Si(100)-(2×1):H with H–Si–Si–H dimers, surface Si atom (bonded to 3 Si, and to Al of the adsorbate; level with the adsorbate-free surface's top heavy atom) beside the adsorbed product of the step Si-H* + AlMe3 → Si-AlMe2* + CH4, adsorbed at an areal density of 0.85/nm² / r2SCAN on r2SCAN+rVV10 geometries (remark: the product may have lower forms) / initial-state Bader charge of Si (no core hole): -0.44 e / final-state partial charge on Si from Bader analysis, including the charge of the core hole: -1.57 e
α-cristobalite SiO2(101) with 4.9 OCH3 per nm², surface Si atom (bonded to 4 O; 3.3 Å below the surface's top heavy atom; one of 4 alike) / r2SCAN on r2SCAN+rVV10 geometries / initial-state Bader charge of Si (no core hole): 3.24 e / final-state partial charge on Si from Bader analysis, including the charge of the core hole: 3.52 e
clean (0001) surface of β-Si<sub>3</sub>N<sub>4</sub>, surface Si atom (bonded to 3 N, and to O of the adsorbate; 0.2 Å below the adsorbate-free surface's top heavy atom) beside intact adsorbed CO, adsorbed at an areal density of 0.67/nm² / r2SCAN on r2SCAN+rVV10 geometries (remark: the surface is metastable, as it has a lower form) / initial-state Bader charge of Si (no core hole): 3.04 e / final-state partial charge on Si from Bader analysis, including the charge of the core hole: 2.87 e